With r²SCAN+U, we obtain for LiCrP2O7 (space group P21) a stiffness coefficient c$_{46}$ of -16.5 GPa.
Calculations on TiTa5C6 (space group C2/m) with r²SCAN yield a stiffness coefficient c$_{46}$ of 42.3 GPa.
With r²SCAN, we obtain for Mn$_9$W$_2$Sc (space group C2) a stiffness coefficient c$_{46}$ of 3.1 GPa.
With r²SCAN, we obtain for Pd3CuSb8 (space group R-3) a stiffness coefficient c$_{15}$ of -1.6 GPa.
Calculations on Zr2Co2In (space group Cmmm) with r²SCAN yield a stiffness coefficient c$_{11}$ of 148 GPa, a stiffness coefficient c$_{12}$ of 87.5 GPa, a stiffness coefficient c$_{13}$ of 103 GPa, a stiffness coefficient c$_{22}$ of 211 GPa, a stiffness coefficient c$_{23}$ of 57.2 GPa and a stiffness coefficient c$_{33}$ of 182 GPa.
Calculations on VHgO$_3$ (space group P$\bar{1}$) with r²SCAN+rVV10 yield a stiffness coefficient c$_{11}$ of 157 GPa, a stiffness coefficient c$_{12}$ of 33.6 GPa, a stiffness coefficient c$_{13}$ of 60.9 GPa, a stiffness coefficient c$_{22}$ of 48.2 GPa, a stiffness coefficient c$_{23}$ of 43.1 GPa and a stiffness coefficient c$_{33}$ of 106 GPa.
With r²SCAN, we obtain for ordered CaSe$_{0.2}$S$_{0.8}$ (space group C2/m) a stiffness coefficient c$_{46}$ of -7.5 GPa.
With r²SCAN, we obtain for Ga$_3$ZnON$_3$ (space group P1) a stiffness coefficient c$_{24}$ of -0.7 GPa, a stiffness coefficient c$_{25}$ of -0.1 GPa, a stiffness coefficient c$_{26}$ of -0.6 GPa, a stiffness coefficient c$_{34}$ of -1.6 GPa, a stiffness coefficient c$_{35}$ of -0.3 GPa and a stiffness coefficient c$_{36}$ of -0.4 GPa.